Calculated properties

Task: estimate the TASK result for interstitial B near the interface of amorphous Al2O3 on amorphous InGaZn4O7 (1.2 Å into the amorphous InGaZn4O7 from interface 1, bonded to 3 O at charge +3, bonded to 3 O at charge +1) (remark: one site in one model; shallow levels aren't counted; its depth differs with its charge).
Answer: stable charge across the gap of amorphous InGaZn4O7 3 e